DFT results

| Compound | Space group | Method | Remark | Net moment [μB per atom] |
|---|---|---|---|---|
| Li5(O2)6 | P2/m | r2SCAN | the magnetic order is undecided | 0.4 |
| triclinic ZrTiO3 | P-1 | r2SCAN+U | - | 0.0 |
| tetragonal SrZrSi | I4/mmm | r2SCAN | - | 0.0 |
| monoclinic Cs2CeF6 | C2/c | r2SCAN+rVV10 | - | 0.0 |
| monoclinic indium(III) telluride | Cc | r2SCAN+rVV10 | - | 0.0 |
| trigonal SrBi2NiSe5 | P3 | r2SCAN | - | 0.0 |
| orthorhombic YRhWO6 | Pna21 | r2SCAN | - | 0.0 |
| monoclinic RbAgPdSe2 | P21/m | r2SCAN+rVV10 | - | 0.0 |
| ThWN3 | Pnma | r2SCAN | - | 0.0 |
| orthorhombic Zr10CoPd10Pb9Bi | Pmm2 | r2SCAN | the magnetic order is undecided | 0.1 |
| Au2GaSi2 | P63/mmc | r2SCAN | - | 0.0 |
| rhombohedral HfNbFe3Ru | R3m | PBEsol | - | 0.0 |
| hexagonal YFe3Co2 | P6/mmm | r2SCAN | - | 1.8 |
| monoclinic PtSc2ZrO6 | C2/m | r2SCAN | - | 0.0 |
| trigonal Mg2Bi | P-3m1 | r2SCAN | - | 0.0 |
| Li8Mn3Si4O15 | Cm | r2SCAN+U | - | 0.0 |
| rhombohedral Ga2Sb2Se3 | R3m | r2SCAN+D4 | - | 0.0 |
| triclinic Fe21Al8O40 | P1 | r2SCAN+U | - | 0.6 |
| hexagonal CaMn3Pd2 | P6/mmm | r2SCAN | - | 0.0 |
| monoclinic BaLaYHfO6 | P21 | r2SCANh | - | 0.0 |
| trigonal germanium disulfide | P3121 | r2SCAN | - | 0.0 |
| rhombohedral AgBiSe2 | R-3m | r2SCAN+rVV10 | - | 0.0 |
| monoclinic Ni2Sb2Se5 | P2/m | r2SCAN+rVV10 | - | 0.0 |
| tetragonal Au2MoO4(CO2) | P42/nnm | r2SCAN+rVV10 | - | 0.0 |